Simulation summary

Within GGA-PBEsol, ScCuMnGe2 (space group I-4m2) (on the lattice of YCuMnGe2) is found to have a magnetic moment per atom of 0.62 μB per atom.
Within PET-OMat-S (machine-learned potential), Hf3Al5B (space group R32) is found to have an enthalpy of formation of -0.20 eV/atom.
η-Mn3N2 (space group I4/mmm) (-2.4% uniaxial strain along [001], other dimensions held) was studied in r2SCAN meta-GGA, where its magnetic moment per atom equals 0.00 μB per atom.
Within SevenNet-l3i5+D3(BJ) (machine-learned potential), Rb2H2S (space group C2/c) is found to have a compression modulus of 14 GPa.
BaCaOS (space group P63mc) was studied in GGA-PBEsol, where its compression modulus equals 53 GPa.
Within vdW-DF2, MoV (space group Pm-3m) (remark: without LO-TO splitting) is found to have an ω_max(Γ) of 271 cm^-1.
Within MACE-MPA-0+D3(BJ) (machine-learned potential), In2GaAlAs2P2 (space group Cm) is found to have an atomic volume of 24.2 Å^3/atom.
Zn2GeO4 (space group Imma) (on the lattice of Zn2SiO4) was studied in r2SCAN+D3(BJ), where its average electronic part of the relative permittivity equals 3.998 and its long-wavelength index of refraction (isotropic average) equals 2.000. As measured, unstrained Zn2GeO4 (R-3) has a refractive index of 1.802 (at 589 nm, greatest principal value).